ordered In₀.₇₅Al₀.₂₅N [R3m, No. 160], Pb dopant on an In site (site 1 of 3), on 1 of 12 sublattice sites | DFT-PBE | lattice constant a: 3.464 Å | lattice constant c: 34.35 Å | mean distance from the doped site to its 4 nearest neighbours: 2.229 Å | change in volume per atom: 1.325 %
WTe₂, 2D sheet | DFT-PBE | electron affinity: 3.46 eV
(112̄0) ordered TiSe₀.₅S₀.₅ surface [P6̄m2, No. 187], film 8.2 angstroms in thickness | PET-OMat-S (machine-learned potential) | surface energy: 0.92 J/m2
(110) W₅Mo₂ surface [C2/m, No. 12], film 12.9 angstroms in thickness | DFT-PBEsol | mean distance to the nearest neighbour: 2.641 Å | distance between the film's outermost nuclei: 11.94 Å | shortest distance between two atoms: 2.507 Å
Li2CaTa2O7 [I4/mmm] | DFT-PBEsol | lattice constant a: 3.923 Å | lattice constant c: 18.18 Å | density: 6.265 g/cm³ | mean distance to the nearest neighbour: 2.025 Å | mean distance from Ca to its 12 nearest neighbours: 2.710 Å
(110) zircon-type YVO₄ surface, film 10.1 angstroms in thickness | PET-MAD-S 1.6 (machine-learned potential) | surface energy: 0.92 J/m2
AuCdSn₂, slab cut parallel to the (101̄0) plane, approximately 12 Å thick, indexed in the unit cell of the ordered structure | PW91 | density of states within about 0.2 eV of the Fermi level: 0.387 states/eV per atom
NaH3SO5 [Cc] | DFT-PBEsol | formation energy: -1.46 eV/atom; vs observed: formation enthalpy = -1421.7 kJ/mol, or -1.4735 eV/atom (298.15 K)
ZnZr2NiIn [Cmmm] | DFT-PBE | volume: 18.4 Å³/atom
CSi3 [Pm] | DFT-PBEsol | density of states within about 0.4 eV of the Fermi level: 0.187 states/eV per atom
ordered CdSe₀.₂₅S₀.₇₅ [P4̄3m, No. 215] | DFT-PBEsol | volume: 25.6 Å³/atom
MgSiO₃ [C2/m, No. 12], neutral Si-site vacancy, 30-site supercell | DFT-PBEsol | mean outward shift of the defect site's first shell of neighbours: 0.242 Å | largest shift of a host atom: 0.897 Å
(101̄0) Sn₃SeTe₂ surface [P3̄m1, No. 164], film 15.1 angstroms in thickness | DFT-PBEsol | surface energy: 0.40 J/m2
ZrVF6 [I4/mmm], La substituting for Zr, 1 in 4 | DFT-PBEsol | substitution energy: -0.72 eV
(010) SiO₂ surface [Cc, No. 9], film 8.7 angstroms in thickness | MACE-MPA-0 (machine-learned potential) | surface energy: 1.67 J/m2; vs observed: SiO2 (phase not stated): mean surface energy = 0.307 J/m² (silica)
Li4Na3AgS4 [P-43m] | DFT-PBE | mean electron effective mass: 0.30 m_e
MoTe2, As substituting for Te in a sheet, 7.14% As | DFT (r2SCAN) (remark: doubtful: the moment doesn't fit the electron count, so bands are partly filled on this k-mesh) | net spin moment of the cell: 0.556 μB | largest spin moment on one atom: 0.073 μB
(112̄0) ordered In₀.₅Ga₀.₅Te surface [R3̄m, No. 166], film 6.3 angstroms in thickness | RPBE | work function: 4.15 eV
TaWTe₄ [Pmn2₁, No. 31] | DFT-PBEsol | formation energy: -0.25 eV/atom
CaRuO3 [Pnma], (100) surface, 8.3 Å film | SevenNet-0 (machine-learned potential) | surface energy: 1.02 J/m2
MgZnO2 [C2/m], (010) surface, 4.5 Å film | hybrid DFT (HSE06) (remark: doubtful: the step to a band edge, which was taken from another method's bands, may not hold here) | ionization energy: 5.19 eV
B3NP2 [Imm2], (100) surface, 7.5 Å film | hybrid DFT (HSE06) | electron affinity: 4.31 eV
Zn6S5Se [P3m1], Al substituting for Zn (site 2 of 6), 1 in 18 | SevenNet-l3i5 (machine-learned potential) | substitution energy: -0.40 eV
V₃GeN [Cmcm, No. 63] | DFT (r2SCAN) | volume: 11.7 Å³/atom
beta-Sn3N4 [P63/m], (0001) surface, 8.6 Å film | RPBE | electron affinity: 5.28 eV
(010) TiAl₂ surface [Cmmm, No. 65], film 18.1 angstroms in thickness | WC | computed band gap: 0.00 eV
HfO2 [Pca21], (100) surface, 7.8 Å film | rVV10 | ionization energy: 7.36 eV
(100) Zn₂CdO₃ surface [Cmc2₁, No. 36], film 5.1 angstroms in thickness | DFT-PBE | ionization energy: 6.37 eV
(100) ThCr2Si2-type BaPd₂As₂ surface [I4/mmm, No. 139], film 8.9 angstroms in thickness | DFT-PBE | work function: 3.71 eV
MgZn3O4 [P3m1], La substituting for Mg, 1 in 4 | DFT (r2SCAN) | lattice constant a: 3.322 Å | lattice constant c: 10.45 Å | mean distance from the doped site to its 4 nearest neighbours: 2.241 Å | change in volume per atom: 5.227 %
(112̄0) Mg₂PBr surface [R3m, No. 160], film 4.2 angstroms in thickness | DFT-PBE | electron affinity: 3.50 eV
BaSrPd₄As₄ [C2/m, No. 12], Sb dopant on an As site (site 1 of 2), on 1 of 12 sublattice sites | DFT (r2SCAN) (remark: doubtful: it includes the strain energy of another functional's geometry) | substitution energy: 0.06 eV